Calculated properties

CaAgPO$_{4}$ (Cmcm, no. 63), magnesium-for-silver substitution, on 1 of 4 sublattice sites
functional: PBEsol
mean distance from the doped site to its 4 nearest neighbours: 2.026 Å
change in volume per atom: 1.212 %

InAl$_{2}$AsSb$_{2}$(0 1 0) slab (Cm, no. 8), 6.6 Å thin film
functional: PBE+D4
remark: doubtful: it includes the strain energy of another functional's geometry
surface energy: 0.72 J/m²

BeFeNiSi, (110)-oriented slab, ≈8 Å thick, Be → Mg substitution at the outermost Be sites
functional: PBEsol
remark: doubtful
largest spin moment on one atom: 0.829 μB

ordered Mg$_{0.5}$Zn$_{0.5}$O(11-20) slab (R3m, no. 160), 4.9 Å thin film
functional: r2SCAN
ionization energy: 5.73 eV

TiNbN$_{2}$ (P3m1, no. 156)
functional: PBE
lowest optical phonon at the zone centre (negative if imaginary): 136.5 cm⁻¹

Al$_{2}$B$_{4}$P$_{5}$N (Cm, no. 8)
functional: PBEsol
remark: doubtful: it includes the strain energy of another functional's geometry
energy of mixing from Al6P5N and B6P5N in the P31m structure: 76.87 meV/atom

Pb$_{3}$SnSeTe$_{3}$(1 1 0) slab (P4/mmm, no. 123), 12.9 Å thin film
functional: r2SCAN
remark: doubtful: it includes the strain energy of another functional's geometry
surface energy: 0.12 J/m²

TiMoN$_{2}$(10-10) slab (P-3m1, no. 164), 9.8 Å thin film
functional: PBE
work function: 4.16 eV

Zr2TiPdSi4 (Pm), Ge substituting for Si (next to 2 Pd, 5 Si, 2 Ti and 3 Zr), 12.5% Ge
functional: PBEsol
density of states within about 0.4 eV of the Fermi level: 0.437 states/eV per atom

TiWO$_{5}$(1 0 0) slab (Pmn2$_{1}$, no. 31), 5.7 Å thin film
functional: PBEsol
mean distance to the nearest neighbour: 1.781 Å
distance between the film's outermost nuclei: 5.785 Å
shortest distance between two atoms: 1.705 Å

ThCo$_{2}$As$_{2}$, (100)-oriented slab, film thickness ~8 Å, plane indexed on the ordered lattice, Ni replacing the outermost Co atoms
functional: LDA
magnetic moment: 0.01 μB per atom

BeTe (F-43m), (110) surface, 5.9 Å film
functional: PBEsol
surface energy: 0.55 J/m²

orthorhombic tridymite (SiO$_{2}$) (C222$_{1}$, no. 20), (1 1 0) surface plane, 13.2 Å thin film
functional: PBE
ionization energy: 6.49 eV
observed: SiO2 (amorphous): ionisation energy 9.4 eV

ordered YSc$_{0.5}$In$_{0.5}$N$_{2}$ (Cm, no. 8)
functional: r2SCAN
lattice constant a: 11.09 Å
lattice constant b: 3.362 Å
lattice constant c: 5.815 Å
β of the conventional cell: 99.31 °

GeSb$_{2}$Te$_{4}$ (R3m, no. 160), lead-for-antimony substitution (site 2 of 2), on 1 of 8 sublattice sites
functional: WC
remark: doubtful: it includes the strain energy of another functional's geometry
substitution energy: -0.51 eV

W3Ge2Si4 (C2/m), (100) surface, 16.0 Å film
functional: PBE
work function: 4.53 eV